{"compound": "Cs2AsP2", "space_group": "C2/m", "method": "PET-OMat-S (machine-learned potential)", "remark": "doubtful: the cell and its end members may not have kept one structure", "enthalpy of mixing ΔH_mix from the Fmmm end members Cs2As3 and Cs2P3 [meV per atom]": 19.32}
{"compound": "Cs4AsP5", "space_group": "Cm", "method": "PBEsol+D3(BJ)", "remark": "doubtful: the cell and its end members may not have kept one structure", "enthalpy of mixing ΔH_mix from the Fmmm end members Cs2As3 and Cs2P3 [meV per atom]": 11.53}
{"compound": "Cs2As2P", "space_group": "Fmmm", "method": "vdW-DF3-opt1", "remark": "doubtful: the cell and its end members may not have kept one structure", "enthalpy of mixing ΔH_mix from the Fmmm end members Cs2As3 and Cs2P3 [meV per atom]": 21.45}